Computed values

At the hybrid DFT (HSE06) level, a Si atom (bonded to 1 O at 1.70 Å, 1 Si at 2.42 Å and 1 Ge at 2.47 Å; 0.0 Å from the defect's centre; at the Si0.5Ge0.5/SiO2 interface at the channel's lower face) at a Si dangling bond (backed by one Ge, one O and one Si) (charge -1; at the Si0.5Ge0.5/SiO2 interface at the channel's lower face) in a stack of Si0.5Ge0.5(001) channel strained to Si with HfO2/SiO2 as gate dielectric (remark: one small model of the interface; the alloy is an ordered stand-in) shows a ground-state intrinsic atomic orbital charge q_IAO of Si of 0.24 e.
At the PBEsol on HSE06 geometries level, a Si dangling bond (backed by two Si and one O) with Sb in place of the Si (charge 0; 0.3 Å into the Si from the Si/SiO2 interface at the channel's upper face; nearest its centre are Sb at 0.0 Å, O at 2.0 Å and Si at 2.5 Å) in a stack of HfO2/SiO2 on a (001)-oriented silicon substrate (remark: atoms' shifts narrowly missed their lab check; one small model of the interface) shows a change in initial-state Si 2p binding energy caused by the defect at one atom 4.0 Å from its centre of 0.05 eV and a change in initial-state O 1s binding energy caused by the defect at one atom 4.0 Å from its centre of 0.03 eV.
According to DD-RSH-CAM, Bi on Al's site in ScAl7N8 (Cm) (an ordered alloy, on the 2a site with 4 N neighbours at a mean 1.91 Å) (remark: a charge may not be stable; a further charge may be stable) has a q_min (lowest stable charge state) of -4 e.
At the RPBE//rev-vdW-DF2 level, the reaction CuCl* → Cu* + Cl* on Al-terminated θ-CuAl2(001) precovered with 5.5 Cu per nm² (1.46 nm² cell) (remark: this method puts whole depositions too far uphill; an adsorbed state may be short-lived; the surface itself rearranges; the layer has a lower arrangement that the search missed) shows a reaction energy for separately adsorbed reactants and products of -0.34 eV.
According to DFT (r2SCAN), an In atom (bonded to 6 O; 3.98 Å from the defect) at an O vacancy holding two H (charge +2; as one H on metal and a hydroxyl; the missing O was bonded to 2 In and 1 Ga; nearest metals Ga at 1.7 Å, In at 2.3 Å, In at 2.9 Å, In at 3.3 Å and Zn at 3.4 Å) in amorphous InGaZnO_x (In/Ga/Zn molar ratio 3/1/1) (remark: not checked against measurements; a learned potential made the glass; includes a lasting rearrangement of the glass; without the cell's charged background, about 0.2 eV higher per unit of positive charge; with the core hole its sign may differ) has an initial-state chemical shift of the In 1s binding energy from its mean in the defect-free film of 0.36 eV and a change in the atom's initial-state In 1s binding energy on introducing the defect of -0.09 eV.
At the r2SCAN+rVV10//rev-vdW-DF2 level, Cu(dmap)2 adsorbed on Al/Cu-terminated η2-CuAl(001) (axes b < c < a) (dmap: 1-dimethylamino-2-propoxide) (remark: the same calculation in rev-vdW-DF2 missed its lab check) shows an adsorption energy (negative values indicate binding) of -5.22 eV and an E_f [Cu(s)/CH4(g)/H2O(g)/NH3(g)/H2(g) references] of 6.30 eV.
At the optB88-vdW//rev-vdW-DF2 level, RuCl2(CO)3 adsorbed on Ru/Si-terminated CsCl-type RuSi(110) precovered with 14.4 Si per nm² (0.97 nm² cell) (remark: the same calculation in rev-vdW-DF2 missed its lab check on clean surfaces; the surface itself rearranges) shows an adsorption energy (negative values indicate binding) of -2.57 eV and a change in adsorbate binding energy from the clean surface (positive = weakened, negative = strengthened) of 0.52 eV.
At the transition-state theory on RPBE//r2SCAN+rVV10 level, the reaction SiH3CH3(g) → SiH3* + CH3* (dissociative adsorption; SiH3 goes to the Sn atom and CH3 to the Ge atom) at neighbouring atoms of two dimers in one row (bare Ge and bare Sn) on otherwise H-terminated Ge(001)-(2×1) (2.56 nm² slab cell) (remark: r2SCAN+rVV10 missed its lab check on barriers) shows a decadic logarithm of the rate per available site in 1/s, from the gas phase over the barrier, at 1 Torr and 300 °C of -13.8, a decadic logarithm of the rate per available site in 1/s, from the gas phase over the barrier, at 1 Torr and 400 °C of -11.6 and a decadic logarithm of the rate per available site in 1/s, from the gas phase over the barrier, at 1 Torr and 500 °C of -9.9.